Computed values

Crystal	Space group	Theory	Result
monoclinic Eu(OH)<sub>2</sub>Cl	P2<sub>1</sub>/m, no. 11	r²SCAN	H 1s orbital occupancy per atom 0.3; hydrogen 1s band centre (filled states only, valence band top at zero) -5.40 eV; Cl 3p orbital occupancy per atom 5.5; chlorine 3p band centre (filled states only, valence band top at zero) -1.46 eV
rhombohedral intermetallic V<sub>2</sub>Co<sub>3</sub>Ga<sub>2</sub>	R-3m, no. 166	r²SCAN	Ga 4p orbital occupancy per atom 2.5; Ga 4p-band center vs. E<sub>F</sub> (occupied states) -3.77 eV